Simulation summary

We ran PBE+D3(BJ) on WMoTe4 in Cm and found that its hole effective mass (harmonic mean over directions) is 1.436 m_e.